Calculated properties

compound, symmetry, case, theory, remark, result
monoclinic Mg2ZnAl3Sb3Te3, "Cm, #8", -, DFT-PBEsol, -, longitudinal sound speed in the polycrystalline material 4.153 km s⁻¹; polycrystalline transverse sound velocity 2.197 km s⁻¹; θ_D^el 234.3 K
rhombohedral FeCo2Ni2 (11-20), "R3m, #160", 4.9 Å thick layer, MACE-MPA-0 (machine-learned potential), -, surface energy γ 2.4 J/m²
K2Fe2AlGaH12, C2, -, DFT-HSE06, doubtful: it includes the strain energy of another functional's geometry, ΔE_mix vs. P312 KFeAlH6 and P312 KFeGaH6 -0.169 meV atom⁻¹
ScHfZn2, P4/mmm, "neutral Sc vacancy, 32-atom cell, from the pure elements", DFT-PBEsol, -, formation energy 2.4 eV